Compound  Symmetry  Theory  Remark  Energy per atom referenced to the C2/m structure [meV/atom]
ε-In2S3  -  WC  doubtful: it includes the strain energy of another functional's geometry  -11.51
hexagonal LiO  P-6m2  r²SCAN  -  6.52
orthorhombic GaNbO4  Pnc2  r²SCAN+rVV10  -  1.36
monoclinic AgBO2  C2/c  r²SCANh  doubtful: it includes the strain energy of another functional's geometry  -3.21
rhombohedral Ga2O3  R3m  HSE  doubtful: it includes the strain energy of another functional's geometry  92.17